Simulation summary

## copper gold tantalum selenide (CuAu2TaSe4) (P-42m)
r2SCAN results
density: 7.59 g/cc
formation energy ΔEcp relative to the most competing phases: 35 meV/atom
cohesive energy of the solid: 4.05 eV per atom

## ruthenium boride (Ru2B3) (R-3m)
r2SCAN results
density: 8.31 g/cc
formation energy ΔEcp relative to the most competing phases: 86 meV/atom
cohesive energy of the solid: 6.48 eV per atom
Fermi-level density of states: 0.25 per eV per atom
lab value: Ru2B3 (hexagonal, P63/mmc): density = 8.32 g/cm³ (theoretical density from lattice)

## Mn3SbTe2 (Cm)
r2SCAN results
density: 4.86 g/cc
formation energy ΔEcp relative to the most competing phases: 176 meV/atom
cohesive energy of the solid: 3.10 eV per atom
Fermi-level density of states: 0.26 per eV per atom

## CAsOF7 (P-1)
rev-vdW-DF2 results
density: 2.84 g/cc
formation energy ΔEcp relative to the most competing phases: 25 meV/atom

## Rb8Ta6O19 (I4/m)
r2SCAN results
density: 5.38 g/cc
formation energy ΔEcp relative to the most competing phases: -11 meV/atom
cohesive energy of the solid: 6.02 eV per atom

## Sc2O2Te (P21/m)
r2SCAN results
density: 4.85 g/cc
cohesive energy of the solid: 6.26 eV per atom

## intermetallic V3Ir2Pt (P4/mmm)
r2SCAN results
density: 14.65 g/cc
formation energy ΔEcp relative to the most competing phases: 46 meV/atom
cohesive energy of the solid: 6.24 eV per atom
Fermi-level density of states: 0.93 per eV per atom

## Sn2Cd2CaBaP4 (R3m)
r2SCAN results
density: 5.03 g/cc
formation energy ΔEcp relative to the most competing phases: 29 meV/atom
cohesive energy of the solid: 3.28 eV per atom

## AgSi2As3 (Cc)
r2SCAN results
density: 4.84 g/cc
cohesive energy of the solid: 3.49 eV per atom

## TiWO4 (C2/m)
r2SCAN+rVV10 results
density: 7.71 g/cc
formation energy ΔEcp relative to the most competing phases: 26 meV/atom
cohesive energy of the solid: 6.86 eV per atom
Fermi-level density of states: 0.27 per eV per atom

## Cs4NiPdSbP3 (Amm2)
r2SCAN results
density: 4.54 g/cc
formation energy ΔEcp relative to the most competing phases: 23 meV/atom
cohesive energy of the solid: 3.03 eV per atom

## AuAgSiSe3 (Cc)
r2SCAN+rVV10 results
density: 6.49 g/cc
formation energy ΔEcp relative to the most competing phases: 86 meV/atom
cohesive energy of the solid: 3.54 eV per atom

## cesium tin chloride (CsSnCl3) (I23)
r2SCAN+rVV10 results
density: 3.49 g/cc
formation energy ΔEcp relative to the most competing phases: 24 meV/atom
cohesive energy of the solid: 3.34 eV per atom
lab value: CsSnCl3 (monoclinic, P21/c): density = 3.46 g/cm³ (single crystal, X-ray density)

## Li2BC (P-6m2)
r2SCAN results
density: 1.52 g/cc
formation energy ΔEcp relative to the most competing phases: 13 meV/atom
cohesive energy of the solid: 4.56 eV per atom
Fermi-level density of states: 0.12 per eV per atom

## tin antimonide (SnSb2) (P6/mmm)
r2SCAN+rVV10 results
density: 7.18 g/cc
cohesive energy of the solid: 2.87 eV per atom
Fermi-level density of states: 0.523 per eV per atom

## intermetallic NiCuBe6 (Fm-3m)
r2SCAN results
density: 4.26 g/cc
formation energy ΔEcp relative to the most competing phases: 72 meV/atom
cohesive energy of the solid: 4.07 eV per atom
Fermi-level density of states: 0.25 per eV per atom

## barium calcium palladium oxide (BaCa6Pd3O12) (C2)
r2SCAN results
density: 5.10 g/cc
formation energy ΔEcp relative to the most competing phases: 41 meV/atom
cohesive energy of the solid: 5.03 eV per atom

## Be2SeS (Pna21)
r2SCAN results
density: 3.38 g/cc
formation energy ΔEcp relative to the most competing phases: 16 meV/atom
cohesive energy of the solid: 4.33 eV per atom

## Nb15Si4N21 (P3m1)
r2SCAN results
density: 6.92 g/cc
formation energy ΔEcp relative to the most competing phases: 53 meV/atom
cohesive energy of the solid: 6.66 eV per atom
Fermi-level density of states: 0.17 per eV per atom

## intermetallic CaY4Ni2Bi (I4/mcm)
r2SCAN results
density: 5.95 g/cc
formation energy ΔEcp relative to the most competing phases: 81 meV/atom
cohesive energy of the solid: 4.22 eV per atom
Fermi-level density of states: 0.74 per eV per atom

## Ca8Cr3IrV4O24 (P-1)
r2SCAN+U results
density: 4.86 g/cc

## iridium silicide (Ir5Si3) (Pbam)
r2SCAN results
density: 15.83 g/cc
formation energy ΔEcp relative to the most competing phases: 110 meV/atom
cohesive energy of the solid: 6.73 eV per atom
Fermi-level density of states: 0.31 per eV per atom

## Hg2GeSe4 (I-42m)
r2SCAN+rVV10 results
density: 6.73 g/cc
formation energy ΔEcp relative to the most competing phases: 20 meV/atom
cohesive energy of the solid: 2.59 eV per atom
lab value: Hg2GeSe4 (tetragonal, low-temperature modification, I-4): density = 7.09 g/cm³ (direct experimental density, not X-ray)

## intermetallic MgTi2ZnAl4 (Pmmm)
r2SCAN results
density: 3.84 g/cc
cohesive energy of the solid: 3.72 eV per atom
Fermi-level density of states: 0.321 per eV per atom

## lead lanthanum sulfide (PbLa2S4) (I-42d)
r2SCAN+rVV10 results
density: 6.04 g/cc
formation energy ΔEcp relative to the most competing phases: 4 meV/atom
cohesive energy of the solid: 5.41 eV per atom

## mercury phosphide (HgP2) (Pna21)
r2SCAN results
density: 6.31 g/cc
cohesive energy of the solid: 2.43 eV per atom

## cesium rubidium tin oxide (CsRbSn2O3) (R-3m)
r2SCAN+rVV10 results
density: 4.93 g/cc
formation energy ΔEcp relative to the most competing phases: 6 meV/atom
cohesive energy of the solid: 4.06 eV per atom

## calcium magnesium manganese oxide (CaMgMn2O4) (Pmmn)
r2SCAN results
density: 3.81 g/cc
cohesive energy of the solid: 5.11 eV per atom

## yttrium tin sulfide (Y9Sn4S10) (Cmmm)
r2SCAN results
density: 4.89 g/cc
formation energy ΔEcp relative to the most competing phases: 45 meV/atom
cohesive energy of the solid: 5.35 eV per atom
Fermi-level density of states: 0.35 per eV per atom

## cesium protactinium uranium oxide (Cs2PaUO6) (Fm-3m)
r2SCAN results
density: 8.06 g/cc
formation energy ΔEcp relative to the most competing phases: 0 meV/atom
cohesive energy of the solid: 6.23 eV per atom

## zinc gallium aluminum oxide (ZnGaAlO4) (Imma)
r2SCAN results
density: 5.44 g/cc
formation energy ΔEcp relative to the most competing phases: 8 meV/atom
cohesive energy of the solid: 5.20 eV per atom

## Pr3HfAs2F7 (R3m)
r2SCAN results
density: 7.02 g/cc
formation energy ΔEcp relative to the most competing phases: 29 meV/atom